Simulation summary

Q: What does HSE06+D3(BJ) give for LiTeO3F (space group C2/m, no. 12)?
A: The lowest optical phonon at the zone centre (negative if imaginary) is 55.14 cm⁻¹.